{"compound": "Ga7Al7Sb2As12", "space_group": "P1", "system": "close pair", "method": "DFT (LDA)", "calculated widest gap near the Fermi level [eV]": 0.514, "calculated gap between filled and empty levels [eV]": 0.514}